Simulation summary

Mg8Ir2Sn (space group Immm)
functional: r2SCAN meta-GGA
Fermi-level DOS including spin-orbit effects: 0.32 per eV per atom

cubic MgHfAuZn (space group F-43m, No. 216)
functional: r2SCAN meta-GGA
mean Bader charge on magnesium atoms: 1.59 e
mean Bader charge on hafnium atoms: 1.52 e
mean Bader charge on gold atoms: -2.22 e
mean Bader charge on zinc atoms: -0.90 e

rhombohedral Ni₂InSnO₆ (space group R3, No. 146)
functional: r2SCAN+U
magnetization M: 0.30 Bohr magnetons per atom

Na2MnSe2 (space group Ibam)
functional: r2SCAN+rVV10
E_form: -1.17 eV atom⁻¹